Simulation summary

## cuprite copper(I) oxide, V_O–Zn_Cu center, charge -1, atom: Zn with 1 O at 2.01 Å and 2 Cu at 2.44 to 2.58 Å, part of the defect
r²SCAN ΔSCF results
remark: such values missed their lab check, which had only other elements
initial-state part of the Zn 2p shift (relative to Zn on Cu's site at charge +1): -1.78 eV